Simulation summary

Formula	Symmetry	Case	Functional	Remark	Result
orthorhombic CaLaCoNi	Amm2	-	optB88-vdW	-	DOS within ~0.2 eV of EF 0.699 states/eV per atom; average vF 2.176 10⁵ m/s
rhombohedral InGeTe2	R-3m	-0.5% [1-100] uniaxial strain	r²SCAN+SOC	-	DOS within ~0.2 eV of EF 0.383 states/eV per atom; average vF 7.618 10⁵ m/s; strain energy per atom 0.101 meV atom⁻¹; uniaxial stress σ (positive in tension) -0.252 GPa
tetragonal TaIrAl	I4mm	-	r²SCAN	-	DOS within ~0.2 eV of EF 0.548 states/eV per atom; average vF 4.465 10⁵ m/s; directionally averaged bare plasma frequency 4.700 eV; in-plane Drude plasma frequency 4.288 eV; bare c-axis plasma frequency ωp,c 5.431 eV; direction-averaged ρλ 11.40 10⁻¹⁶ Ω m²
A15 V3Au	-	-	OFR2	doubtful: the average over energy may be far from the value at the Fermi level itself, and can even change the other way	DOS within ~0.2 eV of EF 1.701 states/eV per atom
tetragonal Ti2VWN2	P4mm	-	HSE	-	DOS within ~0.2 eV of EF 0.418 states/eV per atom
BaCdAg2Zn	F222	-	GGA-PBEsol	doubtful: it relaxed to a cell whose proportions differ from the given one's by over 8%	DOS within ~0.2 eV of EF 0.472 states/eV per atom; Voigt–Reuss–Hill shear modulus 10.85 GPa; E_Hill 30.39 GPa; elastic stiffness constant C11 62.47 GPa; elastic stiffness constant C12 37.82 GPa; elastic stiffness constant C13 50.43 GPa
orthorhombic Ca2PdAu	Amm2	-	GGA-PBEsol	-	DOS within ~0.2 eV of EF 0.413 states/eV per atom; average vF 5.572 10⁵ m/s; Voigt–Reuss–Hill shear modulus 23.02 GPa; E_Hill 60.46 GPa; directionally averaged bare plasma frequency 4.321 eV; direction-averaged ρλ 18.10 10⁻¹⁶ Ω m²
orthorhombic PdSi2P3	Imm2	cell parameters taken from NiSi2P3	HSE	-	DOS within ~0.2 eV of EF 0.087 states/eV per atom